First-principles data

With DFT-HSE06, we obtain for W on Hf's site next to a vacancy of O in monoclinic HfO2 in P21/c (charge +2, spin 1, on the O site with 3 Hf at a mean 2.08 Å, about C1 symmetry, nucleus: W with 6 O at 1.93 to 2.23 Å, part of the defect and with the most spin) (remark: transition-metal guests' couplings missed their lab check; much of the isotropic part may be the PAW potential's error; the PAW potential made test molecules' isotropic parts too large; the orbital term is left out, and may be large; the isotropic part lacks core polarization; in a test radical the isotropic part was over 25% off the all-electron value) a smallest-magnitude principal value of A(¹⁸³W) of -28.6 MHz, a ¹⁸³W A-tensor principal component with the second-largest absolute value of -62.0 MHz and a ¹⁸³W hyperfine coupling A_zz (principal component with the largest absolute value) of -76.8 MHz.